Mn at the metal/ceramic-type coincidence boundary joining Rh(111) to the Si-terminated (111) face of 3C-SiC, A = 0.75 nm² per solute, coincidence lattice of 4:3 surface meshes, azimuthal rotation 30°, SiC strained by 0.7% and 0.7% | PBEsol (remark: the same calculation in r2SCAN missed its lab check; an idealized interface, with no sites tried inside the SiC; the conductor would break within itself first) | free-surface minus interface segregation energy per solute atom (Rice-Wang, negative = embrittling), with the solute on the Rh fracture surface: -0.02 eV
N at the Σ19 (116)[1-10] symmetric tilt grain boundary in bcc Mo, one solute atom per 0.61 nm² | r2SCAN (remark: only its sign was checked against measurements) | Rice-Wang ΔW$_{sep}$ per solute, no solute migration to a better surface site after cleavage (< 0 embrittling): -0.48 eV | areal change in separation energy caused by the solute, with no solute rearrangement to other sites on the fracture surface: -0.13 J/m²